Computed values

* melt-quenched amorphous ITO (In:Sn = 82:18): r2SCAN meta-GGA (remark: a learned potential made the glass) static dielectric constant 15.5
* melt-quenched amorphous Sn-Ga-W-Hf-O (cation ratio Sn:Ga:W:Hf = 63:14:14:9): r2SCAN with HSE06's shift (remark: a learned potential made the glass) calculated optical band gap Eg from the Tauc plot 3.46 eV, refractive index at 633 nm 2.047
* melt-quenched amorphous Al₂₀.₂Ba₈.₈Mg₈.₃Si₆.₆O₄₇.₁N₉: r2SCAN with HSE06's shift (remark: a learned potential made the glass) calculated optical band gap Eg from the Tauc plot 4.60 eV, refractive index at 633 nm 1.753
* amorphous Hf42La30Ti19Y9 oxide: r2SCAN with HSE06's shift (remark: a learned potential made the glass) calculated optical band gap Eg from the Tauc plot 4.60 eV, refractive index at 633 nm 2.101
* amorphous Ge37As29Se34: r2SCAN with HSE06's shift (remark: a learned potential made the glass) refractive index at 1550 nm 3.866
* melt-quenched amorphous Ge-Se-Te (33 at.% Se and 33 at.% Te, balance Ge): r2SCAN with HSE06's shift (remark: a learned potential made the glass) refractive index at 1550 nm 3.365
* amorphous Hf43Zr24La6Te27 oxide: r2SCAN+rVV10 (remark: a learned potential made the glass) material density 6.927 g/cm^3, Young's modulus E 93.2 GPa, mean coordination of the cations 5.73, average bond length d_avg 2.107 Å, E_form -2.99 eV per atom
* melt-quenched amorphous Hf-Ti-Al-O (cation ratio Hf:Ti:Al = 70:17:13): r2SCAN+rVV10 (remark: a learned potential made the glass) material density 8.196 g/cm^3, Young's modulus E 152 GPa, mean coordination of the cations 6.25, average bond length d_avg 2.062 Å, E_form -3.60 eV per atom